{"formula": "MoO2Br2 + Al → MoO2Br + AlBr reaction with all species adsorbed on Mo(110)", "xc": "r2SCAN+rVV10//rev-vdW-DF2", "remark": "the same calculation in rev-vdW-DF2 missed its lab check; close to its periodic image, so may depend on the cell's size", "activation barrier from the separately adsorbed reactants [eV]": 1.04}
{"formula": "reaction Ru(cymene)(chd)* + O* → Ru(cyclo[CH2CHCHCHCHCH])(cymene)* + OH* on Ru(0001)", "case": "chd: 1,3-cyclohexadiene, cymene: p-cymene", "xc": "r2SCAN+rVV10//rev-vdW-DF2", "remark": "the same calculation in rev-vdW-DF2 missed its lab check", "activation barrier from the separately adsorbed reactants [eV]": 2.07}